First-principles data

Crystal	System	Method	Remark	Initial-state gallium 1s core-electron binding energy minus its mean value in the film without defects [eV]	Initial-state contribution to the Ga 1s binding energy shift, referenced to the same atom with no defect present [eV]
low-density a-InGaZnO4 (ρ = 5.53 g/cm³)	Ga atom (bonded to 4 O; 3.72 Å from the defect) at interstitial H (charge -1; as H on metal; nearest metals In at 1.9 Å, In at 2.0 Å, Zn at 2.2 Å, Ga at 3.2 Å and Zn at 3.3 Å)	r2SCAN	not checked against measurements; a learned potential made the glass; usually not the lowest form at this charge; without the cell's charged background, about 0.2 eV higher per unit of positive charge; with the core hole its sign may differ	-0.07	-0.16